Computed values

At the optB88-vdW//rev-vdW-DF2 level, Al/Rh-terminated RhAl(110) with adsorbed CH₃CCH (remark: the same calculation in rev-vdW-DF2 missed its lab check) shows an E_ad (negative = bound) of -2.20 eV and a formation energy with CH₄(g) and H₂(g) as reference states of 2.57 eV.

According to r2SCAN+rVV10//rev-vdW-DF2, the reaction C6H6* → cyclo[CCHCHCHCHCH]* + H* on Si-terminated C54-TiSi2(111) precovered with 18.4 Si per nm² (A = 1.36 nm²) (remark: not checked against measurements; the surface itself rearranges; the layer rearranges into a lower form than its reference; an adsorbed state may be short-lived; the layer is metastable) has a ΔE_rxn (species adsorbed separately) of -1.21 eV.

According to rev-vdW-DF2, the band of the rock of CH3 bonded to C (mixed with the rock of CH3 bonded to N; rock of CH2 bonded to C and N; the highest in wavenumber of 4 such; one mode per cell) at the reacting site after the step O-H* + Hf(NEtMe)4 → O-Hf(NEtMe)3* + HNEtMe on amorphous SiO2 with 4.1 OH per nm² (1.5 nm² cell) (remark: not checked against measurements; one small patch, and a learned potential made the glass; the product may have lower forms) has an infrared intensity I_⊥ (per cell, field perpendicular to the surface plane) of 12 km/mol.

At the transition-state theory on rev-vdW-DF2//r2SCAN+rVV10 level, the reaction N-H* + Ru(EtCp)(dmpd) → N-Ru(EtCp)* + Hdmpd (Ru(EtCp)(dmpd) = (2,4-dimethylpentadienyl)(ethylcyclopentadienyl)ruthenium) at a full inhibitor layer of acetic acid (bound by AcOH + NH2* → C2H3O2* + NH3; 4.3 per nm²), less one molecule per cell, on amorphous Si₃N₄ with 4.3×10¹⁴ cm⁻² NH₂ and 4.3×10¹⁴ cm⁻² NH (surface cell area 1.16 nm², p = 10 Pa) (remark: not checked against measurements; from a constrained structure, not a true saddle; its edge-sharing tetrahedra may be unusually reactive; one patch of a glass that a learned potential made; the slab has a lower form; with estimated vibrations) shows a log10(r_net / s⁻¹) per site at 150 °C, competing reactions neglected of -28.9, a log10(r_net / s⁻¹) per site at 250 °C, competing reactions neglected of -23.6 and a log10(r_net / s⁻¹) per site at 350 °C, competing reactions neglected of -19.9.

At the RPBE ΔSCF on r2SCAN+rVV10 geometries level, a surface Ta atom (bonded to 10 Ta, and to O of the adsorbate; level with the adsorbate-free surface's top heavy atom; one of 2 alike) beside reacted MeOH (split into CH3O (on Ta) and H (on Ta)) on bare Ta(110) (coverage 0.81 per nm²) (remark: other products may be lower) shows a Ta 4f7/2 core-level binding energy relative to E_F (calibrated against one experimental peak) of 22.02 eV and a Ta 4f7/2 relative binding energy (substrate line set to zero) of 0.45 eV.

At the HSE06 on r2SCAN geometries level, an O atom (bonded to 2 In, 1 Ga and 1 Zn at 2.03 to 2.15 Å) in amorphous indium gallium zinc oxide with an atomic ratio of In:Ga:Zn = 2:1:1 (quenched, defect-free, sample ID 1) (remark: such values missed their lab check; a learned potential made the glass) shows a NQCC C_Q for ¹⁷O of 2.86 MHz.

At the rev-vdW-DF2 level, the surface reaction CH₃C(CH₂)N_ads → CH₂C(CH₂)N_ads + H_ads on NiSi(111), Ni/Si termination (remark: not checked against measurements; the surface itself rearranges) shows a ΔE_rxn (species adsorbed separately) of -0.33 eV.

At the RPBE//rev-vdW-DF2 level, the dissociation of adsorbed O₂ into 2 adsorbed O atoms on Ru(0001) at an EtCp coverage of 1.9 nm⁻² (A = 1.59 nm²) (remark: any barrier to entering the layer is left out; no saddle, as the path falls straight to the products) shows a peak energy of the proposed reaction pathway with respect to the gaseous reactant of -1.22 eV.

According to r2SCAN+rVV10, Ti(0001)-supported W4 cluster (putative global minimum, unreacted with the surface) (remark: this method missed its lab check; rests on an intact structure that is metastable against reacting with the surface; the slab's magnetism may be an artefact) has an energy required to detach a single atom from the cluster onto the bare surface as an isolated adatom of 1.54 eV.

According to r2SCAN+rVV10, TiN(111), with a full layer of O in the places of the next N (remark: an idealized termination) has a WF of 5.64 eV.

According to detailed balance with unit sticking on r2SCAN+rVV10//rev-vdW-DF2, BHBr2 adsorbed on Mo(111) (remark: the same calculation in rev-vdW-DF2 missed its lab check on binding energies) has a desorption rate constant at 200 °C, log10(k/s⁻¹) of -17.0, a desorption rate constant at 300 °C, log10(k/s⁻¹) of -11.2 and a desorption rate constant at 400 °C, log10(k/s⁻¹) of -7.1.

At the r2SCAN-D4//ωB97X-D3(BJ) level, the gas-phase dissociation Mo(CO)4(CNMe) → Mo(CO)4 + CNMe (CNMe: methyl isocyanide) (remark: not checked against measurements) shows a D_0 of 1.89 eV.

According to RPBE//rev-vdW-DF2, the elementary step cyclo-CH(O)CHCHCHCH* → (Cp)* + O* over Co(0001) (remark: not checked against measurements) has a ΔE_rxn (species adsorbed separately) of -1.13 eV.

At the rev-vdW-DF2 level, the reaction PH3* → PH2* + H* on Al-terminated θ-CuAl2(001) shows a length of the breaking P-H bond in the transition state of 1.70 Å, an imaginary frequency of the transition state (magnitude, rigid slab) of 837 1/cm, a total net Bader charge of the adsorbed species in the TS geometry of -0.71 e and a change in forward activation energy on including zero-point energy of -0.13 eV.

At the DFT-r2SCAN level, a freestanding 0.4 nm thick membrane with (001) surface orientation, made of dimolybdenum nitride in No. 141 (6 atomic layers, 300 K, current along the less conductive in-plane <100> axis) (remark: not checked against measurements) shows a ballistic conductance normalised to width of 1.88 G₀/nm, a specific ballistic conductance G_b/A of 0.368 ×10¹⁵ S/m², a ballistic conductance per unit area normalised by its bulk value of 0.399 and an electrical conductivity normalized to the bulk value for the same constant relaxation time of 0.249.

At the harmonic transition-state theory on optB88-vdW//rev-vdW-DF2 level, the reaction CH2CHO* → CH2CO* + H* on Ir(111) (remark: the same calculation in rev-vdW-DF2 missed its lab check on barriers) shows a lg(k_fwd/s⁻¹) at 200 °C of 11.1, a lg(k_fwd/s⁻¹) at 300 °C of 11.4, a lg(k_fwd/s⁻¹) at 400 °C of 11.6 and a log10 of the reverse rate constant in s⁻¹ at 300 °C, per site at unit coverages of 8.0.